Calculated properties

scalar-relativistic r²SCAN predicts that an isolated Ca⁰–V⁰ atom pair (lowest-energy electronic solution found, classical scattering integral over the repulsive part of the pair potential, V impact on Ca at rest, energy as E_lab) (remark: not checked against measurements) has a −(1/N)(dE/dx)_n at E = 227 eV of 363 eV Å², a −(1/N)(dE/dx)_n at E = 681 eV of 632 eV Å², a −(1/N)(dE/dx)_n at E = 2271 eV of 1080 eV Å² and a −(1/N)(dE/dx)_n at E = 6813 eV of 1510 eV Å². r²SCAN+rVV10//rev-vdW-DF2 predicts that the reaction MoH2Cp2* + O* → MoH2(Cp)* + cyclo[CH(O)CHCHCHCH]* on Mo(321) (remark: this method puts whole depositions too far uphill) has an energy of reaction with all species adsorbed separately of 0.16 eV. a collision-limit estimate on r²SCAN-D4//PBE0-D3(BJ) with Lindemann falloff predicts that the gas-phase reaction AlHCl2 → AlCl2 + H (remark: not checked against measurements) has a log10(k_max / s⁻¹) at 300 °C in 100 Pa N2, with k_max an upper bound on the rate constant of -17.6. r²SCAN gives a Ga atom (with a share of the trapped electrons; neighbours O at 1.91, 1.91 and 1.92 Å; nearest metal Ga at 2.48 Å; 2.0 Å from the defect) at an O vacancy holding one H (charge -1; as H on metal; the missing O was bonded to 3 Ga; nearest metals Ga at 1.3 Å, Ga at 2.0 Å, Ga at 2.4 Å, Ga at 3.0 Å and Ga at 3.5 Å) in amorphous ternary oxide containing gallium and zinc in a mole ratio of 5 to 1 (remark: such values missed their lab check; a learned potential made the glass; metals trap two of the electrons, and in HSE06 such forms are almost never as stable as charge +1; the sign means little, as η is near 1) a NQCC C_Q for Ga-71 of 27.9 MHz and a η (EFG) of 0.92. r²SCAN+rVV10 gives the band of the Si-Si stretch of SiH3 bonded to Si (mixed with the motion of the slab's own bonds; one mode per cell) at the reacting site after the step SiH4(g) → SiH3* + H* (at the two atoms of one dimer (bare Si and bare Si)) on clean Si0.5Ge0.5(001)-2×1 (2.5 nm² cell) (remark: the product may have lower forms) an average length of the bonds undergoing the stretching vibration of 2.332 angstrom, an interatomic force constant along the bond axis, from the Cartesian Hessian of 9.2 eV/Å² and a proportion of the band due to the named motion of 70 %. r²SCAN-D4//ωB97X-D3(BJ) predicts that the gas-phase dissociative electron attachment e⁻ + 4-FC6H4NH2 → C6H5FN⁻ (SMILES [NH]c1ccc(F)cc1) + H (parent molecule: 4-fluoroaniline) (remark: not checked against measurements) has an Eth (thermochemical, 0 K) of 2.14 eV. PBE0-D3(BJ)//ωB97X-D3(BJ) gives the gas-phase reaction Al(CH3CH(CH3)O)(CH3)2 + SiH3OH → Al(CH3CH(CH3)O)(OSiH3)(CH3) + CH4 (second reactant: a molecular model of a lone silanol, in its smallest model; surface modeled: silica) (remark: not checked against measurements) an enthalpy of activation at 298 K (singlet pathway, from separated reactants) of -27.9 kJ/mol. transition-state theory on optB88-vdW//r²SCAN+rVV10 gives the reaction [C4H7O2]* + Ru(EtCp)2 → EtCp* + [C4H7O2]Ru(EtCp) (Ru(EtCp)2 = bis(ethylcyclopentadienyl)ruthenium) at a full inhibitor layer of butanoic acid (bound by nPrCOOH + NH2* → C4H7O2* + NH3; 4.3 per nm²), less one molecule per cell, on amorphous Si3N4 with 4.3 NH2 and 4.3 NH per 100 Å² of surface (surface cell area 1.16 nm², p = 10 Pa) (remark: not checked against measurements; from a constrained structure, not a true saddle; its edge-sharing tetrahedra may be unusually reactive; one patch of a glass that a learned potential made; the final products' energy is unknown; the slab has a lower form; with estimated vibrations) a log10 of the net turnover frequency in s⁻¹ at 150 °C, neglecting competing reactions of -51.5, a log10 of the net turnover frequency in s⁻¹ at 250 °C, neglecting competing reactions of -41.9 and a log10 of the net turnover frequency in s⁻¹ at 350 °C, neglecting competing reactions of -35.4. ωB97M-V//ωB97X-D3(BJ) predicts that gas-phase ligand exchange between GaF3 and SiH2Cl2 to form GaHF2 and SiHCl2F (remark: not checked against measurements) has a reaction enthalpy ΔHr (298 K) of -94.9 kJ/mol, a free enthalpy of reaction ΔrG at 100 °C and 1 bar of -98.6 kJ/mol, a free enthalpy of reaction ΔrG at 200 °C and 1 bar of -99.7 kJ/mol, a free enthalpy of reaction ΔrG at 300 °C and 1 bar of -100.8 kJ/mol and a free enthalpy of reaction ΔrG at 400 °C and 1 bar of -101.9 kJ/mol. PBEsol + Landauer transport gives Sc at the Σ11 (113) symmetric tilt boundary about [1-10] in fcc Cu (solute in place of Cu, solute density per area 3.14 nm⁻²) (remark: the same calculation in r2SCAN missed its lab check on pure metals' clean boundaries; may not be converged) an impurity-induced excess boundary resistance (resistance × area) of 0.321 fΩ m², an area-normalized resistance of 0.387 fΩ m², a 1 − T̄ (T̄ = mean electron transmission probability) of 30.5 % and a Landauer conductance per unit area of 0.7900 ×10¹⁵ S/m². transition-state theory on RPBE//r²SCAN+rVV10 gives the reaction C (second layer) + Si (top layer) → C (top layer) + Si (second layer) (direct exchange between the top two layers; the two bonded atoms swap places directly, with no adatom or vacancy to help) on chlorine-covered silicon (001)-2×1 surface with its in-plane lattice parameter changed by +1.5% (slab model with a 2.44 nm² lateral cell) (remark: not checked against measurements) a log₁₀ of the first-order rate constant for barrier crossing at 400 °C, in s⁻¹ of -8.2, a log₁₀ of the first-order rate constant for barrier crossing at 600 °C, in s⁻¹ of -3.3, a log₁₀ of the first-order rate constant for barrier crossing at 800 °C, in s⁻¹ of -0.2 and a log₁₀ of the first-order rate constant for barrier crossing at 1000 °C, in s⁻¹ of 1.9. CCSD(T)//ωB97X-D3(BJ) gives the gas-phase dissociative electron attachment e⁻ + YHCl2 → YHCl⁻ + Cl (remark: not checked against measurements) an Eth (thermochemical, 0 K) of 4.04 eV.